{"compound": "silicon", "space_group": "No. 227", "system": "Pd_i at the (111) ESF, charge 0, relative to its lowest site in the bulk", "method": "PBEsol on rescaled r2SCAN geometries (VASP)", "remark": "not checked against measurements", "site energy ΔE for 6-fold Si coordination, 2.1 Å from the central plane of the planar defect [eV]": 0.026}
{"compound": "silicon carbide", "space_group": "No. 186", "system": "substitutional Bi on the Si site at the (6,2) double Shockley stacking fault on the (0001) plane, 4H polytype, Zhdanov numbers counted towards the Si face, charge +1, relative to its hexagonal site in the bulk on the polar fault's lower-energy side", "method": "PBEsol on rescaled r2SCAN geometries (VASP)", "remark": "not checked against measurements; uncertain by about 0.01 eV from the potential step across the fault", "relative defect energy ΔE at a cubic (k) site 0.9 Å from the fault mid-plane towards the anion-polar face [eV]": 0.128, "site energy at 1.6 Å from the fault center toward the cation face (cubic stacking) [eV]": 0.192, "relative defect energy ΔE at a cubic (k) site 3.5 Å from the fault mid-plane towards the anion-polar face [eV]": 0.064}
{"compound": "GaAs", "space_group": "F-43m", "system": "Zr on Ga's site at the coherent twin boundary on (111), a rotation twin, charge +1, relative to its site in the bulk on the polar fault's lower-energy side", "method": "HSE06 on r2SCAN geometries (VASP)", "remark": "not checked against measurements; uncertain by about 0.005 eV from the potential step across the fault", "relative energy of the site in a hexagonally stacked layer 1.2 Å from the fault centre towards the anion-terminated face [eV]": -0.083, "site energy at 2.0 Å from the fault center toward the cation face (cubic stacking) [eV]": -0.079}
{"compound": "germanium", "space_group": "No. 227", "system": "Ge-site Hf at the (111) ESF, charge 0, relative to its site in the bulk", "method": "PBEsol on rescaled r2SCAN geometries (VASP)", "remark": "not checked against measurements", "E_site at d = 1.2 Å from the fault center (cubic layer) [eV]": -0.107, "segregation energy in a hexagonally stacked layer 2.0 Å from the fault centre [eV]": -0.148, "segregation energy in a hexagonally stacked layer 4.5 Å from the fault centre [eV]": -0.160}